LAK on r2SCAN geometries run on amorphous InGaZnO₄ with a low mass density of 4.75 g cm⁻³, O atom (bonded to 2 In, 1 Ga and 1 Zn at 1.90 to 2.22 Å), undefected host, quenched structure no. 5 (remark: such values missed their lab check; a learned potential made the glass) finished: ¹⁷O quadrupolar coupling constant C_Q = -1.71 MHz
LAK on r2SCAN geometries run on amorphous In-Ga-Zn-O (In:Ga:Zn = 2:2:1), O atom (of a hydroxyl; neighbours Zn at 1.99 Å (which has 4 O), In at 2.26 Å (6 O), In at 2.47 Å (4 O); H at 0.969 Å; 0.97 Å from the defect) at interstitial H (charge -1; as a hydroxyl; nearest metals Zn at 2.2 Å, In at 2.5 Å, In at 2.6 Å, Ga at 2.7 Å and Zn at 2.7 Å) (remark: such values missed their lab check; a learned potential made the glass; metals trap two of the electrons, and in HSE06 such forms are almost never as stable as charge +1; includes a lasting rearrangement of the glass) finished: ¹⁷O quadrupolar coupling constant C_Q = -6.67 MHz, EFG asymmetry parameter η = 0.47